DFT results

compound  space group  system  functional  remark  result
Y2O2Se (yttrium oxyselenide)  P-3m1, trigonal  -2% uniaxial strain along [11-20]  DFT-HSE06  -  computed smallest direct gap 3.323 eV
CaCsSCl  R3m  on the lattice of CaTlSCl  optPBE-vdW  without LO-TO splitting  highest zone-center phonon frequency 276 cm⁻¹